First-principles data

Calculations on Ti4S3SeTe4 [P3m1] (cell parameters taken from Mo4S3SeTe4) with r2SCAN+rVV10 yield a total magnetic moment per atom of 0.15 μB per atom.